First-principles data

r²SCAN on HSE06 geometries gives the V_O–V_Si pair in zircon-type ZrSiO₄ (charge -1, spin 1/2, about C1 symmetry, nucleus: Zr with 8 O at 2.07 to 2.28 Å, 2.07 Å from the atom with the most spin) (remark: this charge is never the stable one) a quadrupole coupling eQVzz/h of ⁹¹Zr of -28.8 MHz and a net spin on the atom (in its Voronoi cell) of -0.005 electrons.

HSE06 hybrid DFT predicts that the Ta_Zr–V_O pair in m-zirconium oxide (charge 0, spin 1/2, on the O site with 4 Zr at a mean 2.21 Å, about C1 symmetry, nucleus: Zr with 7 O at 2.05 to 2.27 Å, 3.42 Å from the atom with the most spin) (remark: not checked against measurements) has a quadrupole coupling eQVzz/h of ⁹¹Zr of -24.0 MHz and a field-gradient asymmetry η of 0.19.

DD-PBE0 on HSE06 geometries gives Fe on Hf's site in HfZrO4 (Pc) (polar orthorhombic phase, Hf and Zr in alternate (001) planes, charge +1, spin 5/2, about C1 symmetry, nucleus: Zr with 7 O at 2.03 to 2.25 Å, 3.31 Å from the atom with the most spin) (remark: not checked against measurements; a lower, rearranged state exists) a quadrupole coupling eQVzz/h of ⁹¹Zr of 20.2 MHz.